Task: estimate the DFT-HSE06 result for La on In's site in zinc-blende InP [F-43m] (remark: this charge state isn't settled).
Answer: shortest La–P separation, defect charge 0 2.75 angstrom and displacement of La from the lattice site in charge state 0 0.33 angstrom